DFT results

When orthorhombic GaNbHf2 (space group Cmcm) is calculated with GGA-PBEsol, the θ_D from the mean sound velocity is 268.6 K.
We ran DFT-LDA on cubic GaNiPdTi (space group F-43m) and found that its V/N is 13.2 Å^3/atom.
We ran GGA-PBEsol on Hf6MnAsP (space group P-6) (spins alternating (10-10) planes) (remark: doubtful) and found that its total magnetic moment per atom is 0.00 μB/atom.
When monoclinic Ti2S2SeTe (space group Pm) is calculated with vdW-DF, the calculated energy gap is 0.00 eV.
We ran r²SCAN+D3(BJ) on trigonal Cs3H2F (space group P-3m1) and found that its ΔE relative to Cmcm is -2.41 meV/atom.
When trigonal W3TaSSe7 (space group P3m1) (-1.5% strain applied along the [11-20] axis) is calculated with SCAN+rVV10, the average DOS within approximately ±0.4 eV of the Fermi level is 0.203 states/eV per atom.
When monoclinic Hg3Sn2Se2Te3 (space group C2/m) is calculated with r²SCAN-L (remark: doubtful: it includes the strain energy of another functional's geometry), the ΔE_f is -0.16 eV per atom.
We ran OFR2 on tetragonal Ni4CoRu3 (space group P4/mmm) (remark: doubtful: it includes the strain energy of another functional's geometry) and found that its ΔE_f is 0.15 eV per atom.
We ran MACE-MPA-0 (machine-learned potential) on tetragonal ZnCdLa2Sb2O2 (space group P-4m2) and found that its polycrystalline shear modulus in the Voigt-Reuss-Hill approximation is 26.46 GPa, its E_VRH is 69.92 GPa, its stiffness matrix element C11 is 109.4 GPa, its stiffness matrix element C12 is 44.84 GPa, its stiffness matrix element C13 is 47.41 GPa and its stiffness matrix element C33 is 91.03 GPa.
We ran HSE06 hybrid DFT on monoclinic Cu2Pt2Co3 (space group C2/m) and found that its average DOS within approximately ±0.2 eV of the Fermi level is 0.309 states/eV per atom, its spin polarization ratio near the Fermi energy is -33.71 % and its largest on-site spin moment is 2.213 μ_B.
When AuCu2Li (space group I-4m2) is calculated with HSE06 hybrid DFT, the ΔE_f is -0.20 eV per atom.
We ran PET-OMAD-S (machine-learned potential) on rhombohedral Ga2Al5As4Bi3 (space group R3m) (in the Ga2Al5P4Bi3 lattice) and found that its bulk modulus B_0 is 71 GPa.